Calculated properties

Crystal, Symmetry, Method, Result
Mg₂CrN₃, "Cmc2₁, No. 36", r2SCAN, elastic constant C44 89.1 GPa; elastic constant C55 87.9 GPa; elastic constant C66 55.2 GPa
MnGa, "I4/mmm, No. 139", r2SCAN, E_form -0.12 eV atom⁻¹
ZnGaAl6, P4/mmm, r2SCAN, closest Al–Al contact distance 2.80 Å; shortest Zn–Al bond length 2.80 Å; shortest Ga–Al bond length 2.82 Å
LiCe2HfS5, Cmc21, r2SCAN, E_form -2.07 eV atom⁻¹